Simulation summary

Calculations on an O atom (bonded to 1 In and 3 Zn at 1.92 to 2.12 Å) in low-density amorphous InGaZnO₄ (5.53 g/cm³) (non-defective cell, melt-quench realization 3) with HSE06 on r²SCAN geometries (remark: such values missed their lab check; a learned potential made the glass; the sign means little, as η is near 1) yield a ¹⁷O quadrupole coupling C_Q (eQV_zz/h) of 1.47 MHz.
Calculations on N on O's site in α-quartz SiO2 [P3221] (net spin 2 μB at charge +1 and 1 μB at charge 0) with DD-r²SCAN yield a trap level E_t − E_v (0/+) of 3.07 eV and a trap depth E_c − E_t (0/+) of 7.51 eV.